{"compound": "Ni3GeSi2", "space_group": "Pm", "method": "r2SCAN meta-GGA", "density of states within about 0.4 eV of the Fermi level [states/eV per atom]": 0.294}
{"compound": "NbMn2 Laves phase", "method": "DFT (PBE)", "density of states within about 0.4 eV of the Fermi level [states/eV per atom]": 1.435}
{"compound": "KBa2Ta3O9", "space_group": "P-3m1", "method": "WC", "density of states within about 0.4 eV of the Fermi level [states/eV per atom]": 0.187}
{"compound": "Ti3Ta5C4", "space_group": "P3m1", "system": "-1.5% uniaxial strain parallel to [0001]", "method": "PW91", "remark": "doubtful: the average over energy may be far from the value at the Fermi level itself, and can even change the other way", "density of states within about 0.4 eV of the Fermi level [states/eV per atom]": 0.617}